{"compound": "HoFe6Ga6", "space_group": "Immm", "method": "PBE", "formation energy [eV atom⁻¹]": -0.32}
{"compound": "orthorhombic TiWO₅ (titanium tungsten oxide)", "space_group": "Pmm2, orthorhombic", "method": "PET-OMAD-S (machine-learned potential)", "cell volume per atom [A^3/atom]": 13.0}
{"compound": "antiperovskite Sc₃AlC", "system": "in the unit cell of Sc₃GaC", "method": "PET-OMat-S (machine-learned potential)", "GH [GPa]": 83.35, "polycrystalline Young's modulus (Hill) [GPa]": 197.3, "c11 [GPa]": 220.7, "c12 [GPa]": 45.51, "c44 [GPa]": 80.64, "νH": 0.183}
{"compound": "tetragonal ScTaO₄ (scandium tantalum oxide)", "space_group": "P4̄m2, tetragonal", "system": "in the unit cell of YTaO₄", "method": "PBEsol", "average nearest-neighbor distance ⟨dNN⟩ [Å]": 2.030, "avg. NN distance at the Sc site (4 neighbors) [Å]": 2.075}